Computed values

| Crystal | Symmetry | Theory | Birefringence | Refractive index |
|---|---|---|---|---|
| K3NaAu2As2 | No. 12 | r²SCAN, of the electrons alone, at long wavelengths | 0.733 | 2.631 |